First-principles data

When holes in monoclinic Ge2 O6 Si1 [C2/c] is calculated with r2SCAN with spin–orbit coupling, the Seebeck coefficient at 900 K and a carrier concentration of 1e+18 cm⁻³ is 819 μV K⁻¹, the Seebeck coefficient at 900 K and a carrier concentration of 1e+19 cm⁻³ is 620 μV K⁻¹, the Seebeck coefficient at 900 K and a carrier concentration of 1e+20 cm⁻³ is 422 μV K⁻¹ and the Seebeck coefficient at 900 K and a carrier concentration of 1e+21 cm⁻³ is 220 μV K⁻¹.

We ran r2SCAN with spin–orbit coupling on electrons in orthorhombic As2 S5 [Fdd2] and found that its Seebeck coefficient at 900 K and a carrier concentration of 1e+18 cm⁻³ is -709 μV K⁻¹, its Seebeck coefficient at 900 K and a carrier concentration of 1e+19 cm⁻³ is -511 μV K⁻¹, its Seebeck coefficient at 900 K and a carrier concentration of 1e+20 cm⁻³ is -314 μV K⁻¹ and its Seebeck coefficient at 900 K and a carrier concentration of 1e+21 cm⁻³ is -126 μV K⁻¹.

We ran HSE06 with spin–orbit coupling on electrons in TeSe3O [P1] and found that its Seebeck coefficient at 900 K and a carrier concentration of 1e+18 cm⁻³ is -728 μV K⁻¹, its Seebeck coefficient at 900 K and a carrier concentration of 1e+19 cm⁻³ is -530 μV K⁻¹, its Seebeck coefficient at 900 K and a carrier concentration of 1e+20 cm⁻³ is -333 μV K⁻¹ and its Seebeck coefficient at 900 K and a carrier concentration of 1e+21 cm⁻³ is -141 μV K⁻¹.

When electrons in tetragonal In1 O8 P2 Y1 [I-4m2] is calculated with HSE06 with spin–orbit coupling, the Seebeck coefficient at 900 K and a carrier concentration of 1e+18 cm⁻³ is -560 μV K⁻¹, the Seebeck coefficient at 900 K and a carrier concentration of 1e+19 cm⁻³ is -364 μV K⁻¹, the Seebeck coefficient at 900 K and a carrier concentration of 1e+20 cm⁻³ is -179 μV K⁻¹ and the Seebeck coefficient at 900 K and a carrier concentration of 1e+21 cm⁻³ is -65 μV K⁻¹.

We ran r2SCAN with spin–orbit coupling on holes in hexagonal Pd2Si (remark: The undoped crystal's own electrons and holes change the coefficient by 10 μV/K or more up to 10²¹ per cm³ at 300 K, up to 10²¹ at 600 K and up to 10²¹ at 900 K, and the second set's often at heavier doping and lower temperature too. Those values hang on the overlap, and on giving electrons and holes the same relaxation time. HSE06 gives these bands no gap) and found that its Seebeck coefficient at 900 K and a carrier concentration of 1e+18 cm⁻³ is 16 μV K⁻¹, its Seebeck coefficient at 900 K and a carrier concentration of 1e+19 cm⁻³ is 16 μV K⁻¹, its Seebeck coefficient at 900 K and a carrier concentration of 1e+20 cm⁻³ is 15 μV K⁻¹ and its Seebeck coefficient at 900 K and a carrier concentration of 1e+21 cm⁻³ is 15 μV K⁻¹.

We ran HSE06 with spin–orbit coupling on holes in monoclinic Al2 Ge1 O6 Sr1 [C2/c] and found that its Seebeck coefficient at 900 K and a carrier concentration of 1e+18 cm⁻³ is 755 μV K⁻¹, its Seebeck coefficient at 900 K and a carrier concentration of 1e+19 cm⁻³ is 557 μV K⁻¹, its Seebeck coefficient at 900 K and a carrier concentration of 1e+20 cm⁻³ is 360 μV K⁻¹ and its Seebeck coefficient at 900 K and a carrier concentration of 1e+21 cm⁻³ is 177 μV K⁻¹.

When electrons in Ba2SrTeO6 [R-3] is calculated with HSE06 with spin–orbit coupling, the Seebeck coefficient at 900 K and a carrier concentration of 1e+18 cm⁻³ is -536 μV K⁻¹, the Seebeck coefficient at 900 K and a carrier concentration of 1e+19 cm⁻³ is -339 μV K⁻¹ and the Seebeck coefficient at 900 K and a carrier concentration of 1e+20 cm⁻³ is -160 μV K⁻¹.

When electrons in MgMoO4·H2O [P-1] is calculated with r2SCAN with spin–orbit coupling (remark: The electrons are so heavy that they may hop rather than move in bands, which the calculation assumes), the Seebeck coefficient at 900 K and a carrier concentration of 1e+18 cm⁻³ is -833 μV K⁻¹, the Seebeck coefficient at 900 K and a carrier concentration of 1e+19 cm⁻³ is -634 μV K⁻¹, the Seebeck coefficient at 900 K and a carrier concentration of 1e+20 cm⁻³ is -436 μV K⁻¹ and the Seebeck coefficient at 900 K and a carrier concentration of 1e+21 cm⁻³ is -240 μV K⁻¹.